Computed values

Within MACE-MPA-0 (machine-learned potential), rhombohedral Sr2ZnAsPO8 (#160) is found to have a frequency of the lowest Γ-point optical mode (negative values denote imaginary frequencies) of -76.09 cm^-1. Within HSE12, tetragonal MgSc2Fe (#123) is found to have a frequency of the lowest Γ-point optical mode (negative values denote imaginary frequencies) of 171.8 cm^-1.